Calculated properties

Calculations on a surface O atom (bonded to Si, and to Ni of the adsorbate; accepting an H bond from O; level with the adsorbate-free surface's top heavy atom) beside the adsorbed product of the step O-Ni(C5H5)* + H2S → O-Ni(SH)* + CpH (earlier: NiCp2 binds at O-H and loses Cp as CpH) on (101) face of alpha-cristobalite SiO2 carrying 4.9 hydroxyls per square nanometre as single silanols (coverage 0.61 per nm²) with r2SCAN+rVV10 (remark: the product may have lower forms) yield a bond length O-Si of 1.60 Å, a bond length O-Ni (to the adsorbate) of 1.80 Å and a hydrogen-bond length from H to its acceptor (accepted from O) of 2.30 Å.